DFT results

compound  case  theory  remark  log10 S at 400 °C (S being the uptake rate on bare Si divided by that on Si₂N₂O)  log10 S at 500 °C (S being the uptake rate on bare Si divided by that on Si₂N₂O)  log10 S at 600 °C (S being the uptake rate on bare Si divided by that on Si₂N₂O)
bare Si(100), with buckled dimers (p(2×2)) versus amorphous Si2N2O with 1.7 NH2, 3.4 OH and 3.4 NH per nm²  initial uptake of SiHCl3 with no inhibitor, precursor at 10 Pa  transition-state theory on r2SCAN+rVV10 (no better than guessing on published processes)  this method missed its lab check on sticking probabilities; first steps on ideal surfaces, not a film's selectivity; one patch of a glass that a learned potential made; the slab has a lower form; this approach missed its lab check on selectivity  1.3  1.3  1.2